DFT results

| crystal | functional | remark | migration energy of the substitutional tungsten–rhodium vacancy complex along [1-10] [eV] | migration energy of the substitutional tungsten–rhodium vacancy complex along [11-4] [eV] | Em(W_i) along [1-10], interstitial or interstitialcy [eV] | Em(W_i) along [11-4], interstitial or interstitialcy [eV] |
|---|---|---|---|---|---|---|
| W diffusion along the Σ9 (221)[1-10] STGB in fcc Rh | DFT (PBEsol) | the same calculation in r2SCAN missed its lab check | 1.11 | 1.25 | 1.06 | 1.53 |